First-principles data

Al on Si's site with added H near the interface of nitrided SiO2 on the polar faces of 4H-SiC, interface 1, nitrided SiO₂ against the Si face ((0001)) of 4H-SiC, 5.8 Å into the 4H-SiC | HSE06 (remark: one site in one model; not checked against measurements) | passivation reaction energy referenced to H₂ molecules, with the Fermi level at midgap of 4H-SiC (negative = exothermic) 1.02 eV
α-cristobalite SiO₂(101) surface with 4.9 single silanol groups/nm², reaction O-SiH2(NEt2)* + N2H4 → O-SiH2(NHNH2)* + HNEt2 (co-reactant's ligand exchange; following O-H* + SiH2(NEt2)2 → O-SiH2(NEt2)* + HNEt2; the grafted Si is bonded to one O of the surface), 1.63 nm² supercell | RPBE//r2SCAN+rVV10 (remark: r2SCAN+rVV10 missed its lab check on barriers; a higher saddle may lie on the way) | ΔE‡ relative to the adsorbed reactants 1.11 eV | transition-state energy relative to the separated reactants 0.75 eV | overall kinetic barrier (largest E_later − E_earlier over all pairs of states, counting desorption) 1.11 eV
h-boron nitride, aluminum–beryllium defect pair (Al_B–Be_B), using measured cell parameters, net charge -1 | r2SCAN (remark: such values missed their lab check, which had only other elements) | initial-state ΔBE(B 1s) vs. defect-free crystal (single atom at r = 1.8 Å from defect center) -0.59 eV | initial-state ΔBE(B 1s) vs. defect-free crystal (single atom at r = 2.2 Å from defect center) -0.12 eV | initial-state ΔBE(B 1s) vs. defect-free crystal (single atom at r = 2.8 Å from defect center) -1.57 eV | initial-state ΔBE(B 1s) vs. defect-free crystal (single atom at r = 3.1 Å from defect center) -1.23 eV | initial-state ΔBE(B 1s) vs. defect-free crystal (single atom at r = 3.6 Å from defect center) -1.21 eV | initial-state ΔBE(B 1s) vs. defect-free crystal (single atom at r = 3.8 Å from defect center) -1.27 eV
clean (110) surface of molybdenum, band of the antisymmetric Mo-N stretch of N bonded to two C and two Mo (mixed with the skeletal bend at N bonded to two C and two Mo; one mode per cell) at the reacting site before the step NMe2* → NMe* + CH3* (earlier: NMe2 is adsorbed alone), cell area 1.1 nm² | r2SCAN+rVV10 (remark: such values missed their lab check in r2SCAN+rVV10) | vibrational frequency in the harmonic approximation 397 cm⁻¹ | harmonic wavenumber with deuterium substituted for hydrogen 359 cm⁻¹